A self-supporting film (orientation (110), thickness 0.73 nm) of Ni (No. 225) (at 300 K, for charge transport in the [1$\bar{1}$0] direction in a slab of 6 atomic planes) was studied in RPBE on rescaled PBEsol geometries (remark: not checked against measurements), where its ballistic conductance per unit width G/W equals 15.1 G₀/nm, its ballistic conductance per unit cross-sectional area equals 1.56 ×10¹⁵ S/m², its ballistic G/A as a fraction of the bulk value equals 0.892, its conductivity normalised by its bulk value at the same constant τ equals 0.907 and its G↑/(G↑ + G↓) in the ballistic limit (↑ = majority spin) equals 33 %. Within RPBE ΔSCF on r²SCAN+rVV10 geometries, a surface Ti atom (bonded to 6 Si, and to C of the adsorbate; 0.1 Å below the adsorbate-free surface's top heavy atom; one of 2 alike) beside reacted CF (split into C (on Si and Ti) and F (on Ti)) on bare, unpassivated (001) surface of the C54 polymorph of TiSi$_{2}$ (surface coverage 0.64 nm⁻²) (remark: its lab check passed, but had no case like this; the thin slab distorts; the surface is metastable, as it has a lower form; its calibration, in a metal, may not carry over; other products may be lower) is found to have a Ti 2p3/2 BE (vs. E$_{F}$, one-point calibration to experiment) of 453.84 eV. Within B3LYP-D4/C-PCM with no outer waters, the aqueous species Ge(C$_{3}$H$_{2}$O$_{4}$)$_{2}$(OH)(H$_{2}$O)⁻ (octahedral, singlet, ligand bound by 4 carboxyl O; ligand, in any protonation state: malonate) is found to have an O–H distance for the bond involving the most positive hydrogen atom of 0.974 Å, a ZPE of 393.4 kJ mol⁻¹ and a number of atoms directly bonded to the germanium atom of 6. Within HSE06-D3(BJ)//r²SCAN+rVV10 with a ωB97M-V cluster correction, the etch step (*Ge)GeCl3 → *GeCl + GeCl2(g) (GeCl2 leaving; once the site has reacted with 2 HCl) on hydrogen-passivated Ge(100)-2×1 surface with one hydrogen atom on each dimer atom (A$_{cell}$ = 1.28 nm²) (remark: r2SCAN+rVV10 missed its lab check on barriers) is found to have an energy barrier of 0.87 eV and an overall E$_{a}$ (max. rise from any state to a later one, incl. desorption) of 1.09 eV. Within r²SCAN, an O atom (bonded to 3 In; 3.42 Å from the defect) at interstitial H (charge -1; as a hydroxyl; nearest metals Ga at 2.4 Å, In at 2.7 Å, Ga at 2.8 Å, Ga at 3.0 Å and Ga at 3.0 Å) in amorphous In-Ga-Zn oxide (In:Ga:Zn = 3:2:1) (remark: such values missed their lab check; a learned potential made the glass; metals trap two of the electrons, and in HSE06 such forms are almost never as stable as charge +1) is found to have a ¹⁷O quadrupolar coupling constant C_Q of 5.98 MHz and a η$_{Q}$ of 0.21. The H$_{\mathrm{i}}$-Li$_{\mathrm{Al}}$ complex in w-AlN (charge 0, spin 1/2, about Cs symmetry, nucleus: Al with 4 N at 1.87 to 1.89 Å, 1.89 Å from the atom with the most spin, mean of 2 alike) was studied in r²SCAN on HSE06 geometries, where its ²⁷Al quadrupolar coupling constant equals 3.40 MHz and its spin-up minus spin-down electron count in the atom's Voronoi cell equals -0.004 electrons. Within r²SCAN, an O atom (neighbours Ga at 1.80 Å (which has 4 O), Ga at 1.85 Å (4 O), Zn at 1.97 Å (4 O); 2.37 Å from the defect) at an O vacancy (charge +1; the missing O was bonded to 2 Ga and 1 Zn; nearest metals Ga at 1.7 Å, Zn at 2.3 Å, Ga at 3.1 Å, Ga at 3.3 Å and Ga at 3.4 Å) in amorphous Ga-Zn mixed oxide with a molar Ga-to-Zn ratio of 2:1 (remark: not checked against measurements; a learned potential made the glass; it may ionize in a larger cell; this form is never the stable one in HSE06) is found to have a ¹⁷O isotropic hyperfine coupling constant of -96.0 MHz, a ¹⁷O hyperfine principal value (smallest in magnitude) of -85.0 MHz, a ¹⁷O HFC tensor principal value of intermediate magnitude of -86.0 MHz and a ¹⁷O HFC tensor principal value of greatest magnitude of -118 MHz. Within r²SCAN, an O atom (bonded to 1 In and 2 Ga at 1.80 to 2.18 Å) (the 2nd highest in coupling of 3 such) in amorphous In-Ga mixed oxide with a molar In-to-Ga ratio of 1:5 (defect-free quenched configuration #4) (remark: such values missed their lab check; a learned potential made the glass; the sign means little, as η is near 1) is found to have a ¹⁷O quadrupolar coupling constant C_Q of 5.22 MHz and a η$_{Q}$ of 0.98. Within BEEF-vdW on rev-vdW-DF2 geometries, an ordered monolayer of the carboxylic acid C12H24O3 (R-COOH → RCOO* + ½ H2, R = 11-hydroxyundecyl) on pristine (0001) facet of Co (coverage 3.81 molecules nm⁻², 1 per surface cell) (remark: not checked against measurements; uncertain by about 0.2 μB) is found to have an adsorption-induced change in the spin magnetic moment of the ferromagnetic slab of 0.0 μB per molecule. A Mg atom (bonded to 6 C, and to F of the surface) of intact adsorbed MgCp2 on F-terminated m-HfO$_{2}$($\bar{1}$11) (18.3 F nm⁻²) (surface coverage 0.76 nm⁻²) was studied in r²SCAN ΔSCF on r²SCAN+rVV10 geometries (remark: its lab check passed, but had no case like this; the surface is metastable, as it has a lower form; partly dissociated, with a bond stretched by over 18%; its calibration, in a metal, may not carry over; a bond of the surface opens), where its Mg 2p3/2 BE (vs. E$_{vac}$ of the adsorbate-free surface, one-point calibration to experiment) equals 57.76 eV. The Sc$_{\mathrm{Mg}}$-F$_{\mathrm{O}}$ complex in MgO (No. 225) (charge 0, spin 1, about Cs symmetry, nucleus: Sc with 5 O at 2.19 to 2.26 Å and 1 F at 2.34 Å, part of the defect and with the most spin) was studied in PBEsol on HSE06 geometries (remark: transition-metal guests' couplings missed their lab check; the ground state is unsure; not a gapped ground state in this method; the orbital term is left out, and may be large), where its isotropic ⁴⁵Sc hyperfine coupling constant A$_{iso}$ equals 76.6 MHz and its ⁴⁵Sc dipolar hyperfine coupling constant T (A$_{∥}$ = a$_{iso}$ + 2T) equals -12.4 MHz. Within GGA-PBEsol, the band of the wag of NH2 bonded to Hf and Si (mixed with the symmetric N-C stretch of CH3 bonded to N; one mode per cell) at the reacting site after the step N-H* + Hf(NMe2)4 → N-Hf(NMe2)3* + HNMe2 on β-phase Si$_{3}$N$_{4}$ (10$\bar{1}$0) surface with areal densities of 4.5 NH$_{2}$/nm² and 4.5 NH/nm² (1.3 nm² per periodic cell) (remark: not checked against measurements; the product may have lower forms; rough, from few k-points) is found to have an integrated IR absorption intensity per cell, summed over both in-plane polarisations of 160 km/mol. Ca$_{\mathrm{C}}$ in 4H-SiC (4H, Ca substituting for C(h) in an off-center geometry, charge +3, 1 unpaired electron) was studied in r²SCAN (remark: rough, as its electronic state depends on the k-points), where its Ca–Si distance for the 3rd nearest Si atom among the neighbors of Ca and of its initial site equals 2.68 Å, its stretching constant k(Ca–Si) for the 3rd nearest Si among atoms neighboring Ca or its starting site equals 6.9 eV/Å², its Ca–Si distance (4th nearest Si among the neighbors of Ca and of its original site) equals 2.77 Å and its Ca–Si bond-stretching force constant (4th closest Si atom among the neighbours of Ca and of its original site) equals 5.5 eV/Å². a free-standing (001) film of 6 cation layers cut from monoclinic (P21/c) ZrO2 (2×1 cell, bare, doped with 1 Ta for Zr and 1 N for O per 54 Å² cell, dopants in the outermost cation layer) was studied in one-shot HSE06 on r²SCAN+rVV10 orbitals and geometries (remark: the same calculation in r2SCAN+rVV10 missed its lab check), where its E$_{seg}$, energy with the dopant at the segregated site minus that with it at the film center equals -0.697 eV per Ta. An O atom (neighbours Zn at 1.97 Å (which has 4 O), Zn at 2.01 Å (4 O), In at 2.09 Å (5 O), In at 2.24 Å (5 O); 2.53 Å from the defect) at an O vacancy with one H 2.4 Å away (charge -1; as H on metal; the missing O was bonded to 2 In and 2 Zn; the metals nearest to the vacant site are In at 1.8 Å, Zn at 2.2 Å, In at 2.4 Å, Zn at 2.4 Å and Zn at 3.5 Å) in amorphous In-Zn mixed oxide with a molar In-to-Zn ratio of 1:2 was studied in LAK on r²SCAN geometries (remark: such values missed their lab check; a learned potential made the glass; it may ionize in a larger cell; metals trap two of the electrons, and in HSE06 such forms are almost never as stable as charge +1), where its ¹⁷O quadrupolar coupling constant C_Q equals 1.39 MHz and its η$_{Q}$ equals 0.19. Within optB88-vdW//rev-vdW-DF2, the Ti(CH$_{3}$)Cl$_{3}$ adsorbate on the aluminum-terminated (110) face of Al$_{3}$Ti already covered by 17.1 additional aluminum atoms per square nanometer (slab cell with a surface area of 1.4 nm²) (remark: the same calculation in rev-vdW-DF2 missed its lab check on clean surfaces) is found to have an E$_{ads}$ (negative if bound) of -0.59 eV. a single H atom inserted into amorphous Ta$_{4}$N (one simulation cell, energetically preferred site, four Ta atoms at 1.96, 2.00, 2.05 and 2.06 Å, ZPE neglected) was studied in RPBE on rescaled r²SCAN geometries (remark: not checked against measurements; a learned potential made the glass), where its energy of solution per solute atom at the most favorable site with respect to gas-phase H$_{2}$ equals -0.40 eV. Within r²SCAN ΔSCF on r²SCAN+rVV10 geometries, a surface O atom (bonded to 2 H and In; donating an H bond to O; 0.5 Å above the adsorbate-free surface's top heavy atom) beside reacted acetylacetone (enol) (split into C5H7O2 (on In) and H (on O)) on OH-terminated bixbyite In$_{2}$O$_{3}$(111) with a bridging OH density of 3.4 nm⁻² (surface coverage 0.56 nm⁻²) (remark: other products may be lower) is found to have an O 1s BE (vs. E$_{vac}$ of the adsorbate-free surface, one-point calibration to experiment) of 537.78 eV, a binding energy offset of the oxygen 1s photoemission peak from the substrate's own peak of 3.91 eV, an O 1s BE shift from the substrate line (initial-state part only) of 1.78 eV and an O 1s core-level shift from the substrate line (final-state part only) of 2.13 eV. Within LAK on r²SCAN geometries, an O atom (bonded to 4 Zn; 3.65 Å from the defect) at an O vacancy (charge +2; the missing O was bonded to 2 Ga and 2 Zn; nearest metals Ga at 2.1 Å, Zn at 2.2 Å, Zn at 2.4 Å, Ga at 2.4 Å and Zn at 3.2 Å) in non-crystalline In–Ga–Zn oxide with [In]:[Ga]:[Zn] = 2:1:3 (remark: such values missed their lab check; a learned potential made the glass) is found to have a ¹⁷O quadrupolar coupling constant C_Q of 3.58 MHz. Within RPBE + harmonic transition-state theory on rescaled rev-vdW-DF2 geometries and vibrations, inward hopping of B at the W (110) facet (starting at the energetically preferred surface site and ending at the preferred site in the first 2.15 Å below the surface, 1.8 B atoms/nm²) (remark: not checked against measurements; a lower route may have been missed) is found to have a decadic logarithm of the 200 °C rate coefficient in s⁻¹ of -14.5, a decadic logarithm of the 300 °C rate coefficient in s⁻¹ of -9.7 and a decadic logarithm of the 400 °C rate coefficient in s⁻¹ of -6.4. Pd$_{\mathrm{Ga}}$ in CuAu-type In$_{0.5}$Ga$_{0.5}$As (+1 charge state, (001) monolayer superlattice of In and Ga planes approximating the largely random alloy) was studied in r²SCAN, where its mean Bader charge per atom for 2 As atoms lying 2.4 Å from the defect center equals -0.50 e, its mean Bader charge per atom for 2 As atoms lying 2.5 Å from the defect center equals -0.44 e, its mean Bader charge per atom for 4 In atoms lying 4.0 Å from the defect center equals 0.69 e, its mean Bader charge per atom for 2 Ga atoms lying 4.2 Å from the defect center equals 0.66 e, its mean Bader charge per atom for 4 In atoms lying 4.2 Å from the defect center equals 0.70 e and its net Bader charge of one gallium atom located 4.3 Å from the centre of the defect equals 0.67 e. the gas-phase reaction of RhCl(CO)$_{2}$ with H$_{2}$S giving the oxidative-addition product RhH(SH)Cl(CO)$_{2}$ was studied in r²SCAN-D4//ωB97X-D3(BJ) (remark: the same calculation in ωB97M-V missed its lab check on activation energies), where its enthalpy barrier at 298 K with respect to the free reactants on the singlet potential energy surface equals -52.8 kJ mol⁻¹. A Ru atom (in C10H9Ru; bonded to 10 C, and to Pt of the surface) of the adsorbed product of the step RuCp2 → C10H9Ru* + H* (RuCp2 dissociates at a C-H bond of a ring) on Pt(111), with a quarter layer of O in fcc hollows (2×2) (coverage 0.94 per nm²) was studied in PBEsol ΔSCF on r²SCAN+rVV10 geometries (remark: not checked against measurements; the program warned about the relaxation's electronic state; the product may have lower forms; less sure for a transition metal in a compound), where its core-level Ru 3d5/2 binding-energy shift (relative to Ru bonded to 10 C in gaseous RuCp2, after adding the adsorbate-free surface's work function) equals 0.58 eV. Within r²SCAN+rVV10, the reaction O-H* + InMe3 → O-InMe2* + CH4 (first ligand exchange) on hydroxylated wz-ZnO(10$\bar{1}$0) surface bearing 3.0 terminal and 3.0 bridging OH plus 3.0 H$_{2}$O per nm² (in-plane supercell area 1.34 nm²) (remark: this method missed its lab check on barriers) is found to have an E$_{TS}$ − E(separated reactants) of -0.49 eV and a reverse activation energy from the adsorbed products of 1.91 eV.